compound	space group	theory	excess of the least direct gap over the band gap by DD-r2SCANH [eV]
zinc-blende CdTe	F-43m	DD-r²SCANH with spin-orbit coupling	0.00
BeAl₂Se₄	Pmn2₁, orthorhombic	DD-r²SCANH with spin-orbit coupling	0.00
Hf₃GeO₈	I-42m, tetragonal	DD-r²SCANH with spin-orbit coupling	0.15
SiB₄O₈	P4₃22, tetragonal	DD-r²SCANH	0.09